Simulation summary

Rb2CuCrCl6 (P-3m1), spins parallel
functional: mBEEF
net magnetic moment μ: 0.30 μB/atom

MnSbSr (P4/nmm, tetragonal), at 4.5 GPa
functional: SevenNet-l3i5 (machine-learned potential)
elastic stiffness coefficient c44: 13.71 GPa
polycrystalline Poisson's ratio ν (Hill average): 0.318
longitudinal wave velocity of the polycrystalline aggregate: 3.376 km/s
transverse wave speed c_T in a polycrystalline solid: 1.745 km/s
Debye temperature from elastic wave velocities: 201.8 K

S2Se2Sn3Te2 (P-3m1, trigonal), P3m1 order with 17% unlike pairs
functional: rev-vdW-DF2
mean atomic volume: 26.9 Å^3/atom

Ni3Pt5 (P4/mmm, tetragonal), spins ferromagnetic
functional: vdW-DF2
net magnetic moment μ: 0.43 μB/atom

Ir4Zn3Sn (I4/mmm)
functional: DFT-LDA
bulk modulus: 249 GPa

BiCrSe2 (R-3m, rhombohedral)
functional: SevenNet-l3i5 (machine-learned potential)
elastic stiffness coefficient c11: 78.01 GPa
elastic stiffness coefficient c12: 51.68 GPa
elastic stiffness coefficient c13: 42.20 GPa
elastic stiffness coefficient c33: 141.9 GPa
elastic stiffness coefficient c44: -7.13 GPa
highest zone-center phonon frequency of the computed cell: 286.8 cm⁻¹

BePb2SnTe4 (C2/m, monoclinic)
functional: HSE06 hybrid DFT
calculated electronic band gap: 0.00 eV

C6H11Cl3O2 (P2_1/c, monoclinic), at 2 GPa
functional: r2SCAN+D4
calculated E_g^dir: 5.984 eV

H14O5Sn6 (C2, monoclinic), at 3 GPa
functional: HISS
calculated electronic band gap: 2.47 eV

NaSrHfNbO6 (F-43m)
functional: mBJ
remark: doubtful
harmonic average of the effective mass of holes over crystal directions: 1.732 m₀

BaCu2TiS4 (I222), at 3 GPa
functional: DFT (PBEsol)
mean atomic volume: 20.3 Å^3/atom

Ge3Y5 (P6_3/mcm, hexagonal), at 6 GPa
functional: rSCAN
DOS near E_F (about ±0.4 eV): 0.516 states/eV per atom

NaAuO2 (Cmcm), +2% uniaxial strain along [010]
functional: r2SCAN meta-GGA
m_e*: 0.76 m₀

Al2CoCu3Hf2 (P3m1, trigonal), +1.6% uniaxial strain along [11-20]
functional: DFT (PBEsol)
mean atomic volume: 14.7 Å^3/atom

delafossite AgAlO2 (R-3m, rhombohedral), -2.4% uniaxial strain along [1-100], other dimensions held
functional: SOGGA11
strain energy per atom: 6.813 meV atom⁻¹
stress along the uniaxial loading direction (positive for tension): -7.408 GPa

CdPd2 (C2/m, monoclinic)
functional: DFT (PBEsol)
DOS near E_F (about ±0.2 eV): 0.449 states/eV per atom
Hill shear modulus: 48.61 GPa
Young's modulus E in the Hill approximation: 132.1 GPa
polycrystalline Poisson's ratio ν (Hill average): 0.358
longitudinal wave velocity of the polycrystalline aggregate: 4.398 km/s
transverse wave speed c_T in a polycrystalline solid: 2.067 km/s

AlCu3Nb (Cmcm, orthorhombic), -0.75% uniaxial strain along [001]
functional: HSE06 hybrid DFT
DOS near E_F (about ±0.2 eV): 0.362 states/eV per atom

InGa3Al2N6 (C222)
functional: PET-OMAD-S (machine-learned potential)
Hill shear modulus: 89.04 GPa
Young's modulus E in the Hill approximation: 228.5 GPa
polycrystalline Poisson's ratio ν (Hill average): 0.283
Vickers hardness H_V from an empirical formula: 13.45 GPa
longitudinal wave velocity of the polycrystalline aggregate: 7.339 km/s
transverse wave speed c_T in a polycrystalline solid: 4.036 km/s

AuPd3Ta4 (Pm, monoclinic), -0.5% biaxial strain in the (100) plane
functional: r2SCAN meta-GGA
calculated electronic band gap: 0.00 eV

LiSe2Yb (R-3m, rhombohedral), on the lattice of LiYbS2
functional: DFT (PBEsol)
Debye temperature from elastic wave velocities: 313.1 K

NiAs-type BaO, at 16 GPa
functional: DFT (PBEsol)
remark: doubtful: two programs disagree under PBEsol
harmonic average of the effective mass of holes over crystal directions: 0.998 m₀

HgZnSe2 (Cm)
functional: vdW-DF-cx
remark: doubtful: it includes the strain energy of another functional's geometry
relative energy taking the Cm atomic ordering with 58% unlike-species pairs as zero: 21.46 meV atom⁻¹

ReS2SeSnTe (Cm, monoclinic)
functional: r2SCAN meta-GGA
remark: doubtful: it includes the strain energy of another functional's geometry
formation enthalpy: -0.30 eV per atom

CoCuSb (F-43m, cubic)
functional: LDA+SOC
DOS near E_F (about ±0.2 eV): 0.911 states/eV per atom

Ga6LiNi (P4/mmm, tetragonal)
functional: MACE-MPA-0 (machine-learned potential)
formation enthalpy: -0.20 eV per atom

Li3ScBi2 (P-3m1), on the lattice of Li3YBi2
functional: r2SCAN meta-GGA
DOS near E_F (about ±0.2 eV): 0.109 states/eV per atom

LaNdBiO2 (P4/mmm)
functional: HSE06 hybrid DFT
calculated electronic band gap: 0.00 eV

CuNi (Pmma, orthorhombic)
functional: r2SCAN meta-GGA
mean atomic volume: 10.9 Å^3/atom

C4H6AuF6N2P (Pa-3, cubic)
functional: HSE06+D3(BJ)
calculated electronic band gap: 5.86 eV

CH5NO2 (Pc, monoclinic), at 4 GPa
functional: DD-RSH-CAM
calculated electronic band gap: 9.14 eV

TiAl3-type Pd3Ta
functional: mBEEF
calculated electronic band gap: 0.00 eV

Co3Rh (P-6m2, hexagonal)
functional: PBEsol+SOC
net magnetic moment μ: 1.39 μB/atom